the aqueous cleavage of the Ge-Ge bond of Ge(SiH3)2(OH)-GeH3 (a cluster model of SiGe) by OH⁻, 3 further explicit waters, etchant at 1 mol/L, associative path
functional: ωB97M-V/SMD//B3LYP-D4
remark: this method missed its lab check
electronic energy of the reactant complex relative to the isolated reactants: -54.4 kJ/mol
electronic energy of the first transition state (Ge–O bond formation with hydrogen transfer) with respect to the isolated reactants: -28.3 kJ/mol
electronic energy ΔE of the first intermediate (an adduct) with the separated reactants as zero: -38.9 kJ/mol
electronic energy change from the separated reactants to the second transition state, in which the Ge–Ge bond is cleaved: 26.8 kJ/mol
E$_{elec}$ rel. to isolated reactants (2nd intermediate, bond broken, new group on centre): -11.3 kJ/mol
electronic energy of the third saddle point (H transfer) relative to the separated-reactant limit: 33.7 kJ/mol

the aqueous cleavage of the Si-Ge bond of Si(GeH3)(OH)2-GeH3 (a cluster model of SiGe) by OH⁻, 3 further explicit waters, etchant at 1 mol/L, associative path
functional: ωB97M-V/SMD//B3LYP-D4
remark: this method missed its lab check
electronic energy of the reactant complex relative to the isolated reactants: -89.9 kJ/mol
electronic energy of the first transition state (Si-O bond formation) relative to the separated reactants: -40.0 kJ/mol
electronic energy ΔE of the first intermediate (an adduct) with the separated reactants as zero: -81.7 kJ/mol
ΔE$_{elec}$ of the Si–Ge bond-breaking transition state TS2 vs. separated reactants: -79.2 kJ/mol
E$_{elec}$ rel. to isolated reactants (2nd intermediate, bond broken, new group on centre): -113.3 kJ/mol
electronic energy of the third saddle point (H transfer) relative to the separated-reactant limit: -87.3 kJ/mol